{"formula": "ordered Hg₀.₈Zn₀.₂S(100) slab", "sg": "No. 119", "case": "4.1 Å slab", "xc": "SOGGA", "VBM depth below vacuum [eV]": 5.4}